Calculated properties

Q: What does AM05 give for AlAgSTe (Pmm2)?
A: The mean atomic volume is 26.1 Å3/atom.

Q: What does GGA-PBEsol give for SrCaHfBiO₆ (F4̄3m)?
A: The average DOS within approximately ±0.2 eV of the Fermi level is 0.217 states/eV per atom.